Simulation summary

The (010) face of Y6PdCu5 intermetallic in No. 65 (film thickness 7.3 Å) was studied in r²SCAN+SOC (remark: doubtful: it includes the strain energy of another functional's geometry), where its surface energy equals 1.22 J/m².
Within vdW-DF-C09, the (11-20) face of CoPdNi5 intermetallic in No. 160 (film thickness 5.0 Å) (remark: doubtful: it includes the strain energy of another functional's geometry) is found to have a surface energy of 2.85 J/m².